{"formula": "V₆Mo(112̄0) slab", "sg": "R3̄, #148", "case": "5.6 Å thick", "xc": "vdW-DF-cx", "computed band-gap energy [eV]": 0.00}
{"formula": "ZrGe₂Si₃N₈", "sg": "Imm2, #44", "case": "As_N center (next to 1 Ge and 3 Si), sublattice concentration 1/16", "xc": "r²SCAN", "a-axis lattice constant [Å]": 5.810, "lattice parameter b [Å]": 5.979, "c-axis length [Å]": 8.352, "average distance from the dopant site to its 4 nearest neighbors [Å]": 2.283, "relative change in volume per atom [%]": 6.009}